Calculated properties

formula; symmetry; case; method; remark; result
SrCa3Pt2Cu2Al8; Cm; -; hybrid DFT (HSE06); -; "electronic DOS in a window of about ±0.4 eV centered on the Fermi energy 0.330 states/eV per atom; ΔH_mix relative to Sr2PtCuAl4 (Amm2) and Ca2PtCuAl4 (Amm2) 5.421 meV per atom"
trigonal YRhZn; No. 157; -; HISS; -; electronic DOS in a window of about ±0.4 eV centered on the Fermi energy 0.407 states/eV per atom
tetragonal La2Ni4AuSb3; No. 115; point defect V_{La}^{0}, 30-atom cell; DFT-PBEsol; -; electronic DOS in a window of about ±0.4 eV centered on the Fermi energy 0.638 states/eV per atom
orthorhombic Sr2Ir4InGe3; No. 21; point defect Si_{Ge} (4-fold site), 1 in 9; DFT-PBEsol; -; electronic DOS in a window of about ±0.4 eV centered on the Fermi energy 0.437 states/eV per atom
B8 AlAs; -; bismuth substituting for aluminum, with 4.17% bismuth; hybrid DFT (HSE06); -; electronic DOS in a window of about ±0.4 eV centered on the Fermi energy 0.148 states/eV per atom
Au16Cu15Mo; I4/mmm; -; r2SCAN+SOC; -; electronic DOS in a window of about ±0.4 eV centered on the Fermi energy 0.381 states/eV per atom
In3Ga3Se8; R-3m; S substituting for Se (next to 2 Ga and 2 In), 1 in 16; optB88-vdW; -; electronic DOS in a window of about ±0.4 eV centered on the Fermi energy 0.268 states/eV per atom
monoclinic Au7Ag2In2; No. 12; -; HISS; -; electronic DOS in a window of about ±0.4 eV centered on the Fermi energy 0.259 states/eV per atom
orthorhombic Zr2Zn3In3; No. 47; point defect Hf_{Zr}, 1 in 8; DFT (LDA); -; electronic DOS in a window of about ±0.4 eV centered on the Fermi energy 0.291 states/eV per atom
tetragonal Sr2CoO2Cl2; No. 139; point defect Fe_{Co}, 1 in 5; r2SCAN+rVV10; doubtful: the run may have ended in a false, metastable or unconverged electronic or spin state; "electronic DOS in a window of about ±0.4 eV centered on the Fermi energy 0.196 states/eV per atom; degree of spin polarisation around EF -72.11 %"
trigonal Ti2S3 (titanium(III) sulfide); No. 163; -; r2SCAN-L; -; electronic DOS in a window of about ±0.4 eV centered on the Fermi energy 0.667 states/eV per atom
monoclinic ZrCu5Al7; No. 5; -; vdW-DF-cx; -; electronic DOS in a window of about ±0.4 eV centered on the Fermi energy 0.259 states/eV per atom